Calculated properties

- O on S's site in free-standing monolayer MoS2 (2H) under 2% biaxial tension: dielectric-dependent range-separated hybrid r2SCAN preferred charge state when the Fermi level lies at the middle of the band gap 0.00 e, sole thermodynamically stable charge 0.00 e